First-principles data

alpha-cristobalite SiO2 (101) surface carrying 4.9 × 10¹⁴ single silanols/cm², band of the Si-O stretch of OH bonded to Si (mixed with the bend of OH bonded to Si; motion of the slab's own bonds; 2 modes per cell) at the reacting site before the step Mo(CO)6 → Mo(CO)5* + CO, 1.6 nm² cell; GGA-PBEsol (remark: not checked against measurements); I_IR per cell (E ⊥ surface) 170 km/mol
β-Si3N4(0001) with 6.0 NH2 and 6.0 NH per nm², band of the antisymmetric N-H stretch of weakly hydrogen-bonded NH2 bonded to Si (3 modes per cell) at the reacting site before the step N-H* + Si(nPr)Cl3 → N-Si(nPr)Cl2* + HCl, 1.5 nm² cell; GGA-PBEsol (remark: not checked against measurements; rough, from few k-points); sum of the two in-plane components of the infrared intensity per cell 110 km/mol
Si(001)-2×1 with all other surface sites capped by H, band of the Ge-H stretch of GeH2 bonded to two Si (the lower in wavenumber of 2 such; one mode per cell) at the reacting site before the step Cl* + H* → HCl(g) (with one atom from each of two neighbouring top atoms that aren't dimerised (SiH-Cl and GeH-H); each site atom also has an outer H), 2.4 nm² cell; GGA-PBEsol (remark: not checked against measurements); I_IR per cell (E ⊥ surface) 5.3 km/mol
AlN(10-10) surface with each top-layer Al capped by one NH2 and each top-layer N by one H, band of the N-C stretch of CH2 bonded to C and N (mixed with the N-C stretch of CH3 bonded to N; skeletal bend at Hf bonded to five N; one mode per cell) at the reacting site after the step N-H* + Hf(NEtMe)4 → N-Hf(NEtMe)3* + HNEtMe, 0.9 nm² cell; rev-vdW-DF2 (remark: not checked against measurements; the product may have lower forms); I_IR per cell (E ⊥ surface) 13 km/mol
hydroxyl-terminated monoclinic HfO2(-111) with 2.3 terminal and 2.3 bridged OH per nm², band of the bend of OH bonded to two Hf (the highest in wavenumber of 5 such; one mode per cell) at the reacting site after the step O-H* + HfBr4 → O-HfBr3* + HBr, 1.3 nm² cell; GGA-PBEsol (remark: not checked against measurements; the product may have lower forms); I_IR per cell (E ⊥ surface) 0.2 km/mol
hydroxylated α-Al2O3(0001) with a bridging OH density of 15.3 nm⁻², band of the bend of OH bonded to two Al and Mo (mixed with the bend of OH bonded to two Al; the 4th highest in wavenumber of 4 such; one mode per cell) at the reacting site after the step O-H* + MoOCl4 → O-MoOCl3* + HCl, 1.4 nm² cell; GGA-PBEsol (remark: not checked against measurements; the product may have lower forms; less sure, as it couples to atoms that were held); I_IR per cell (E ⊥ surface) 14 km/mol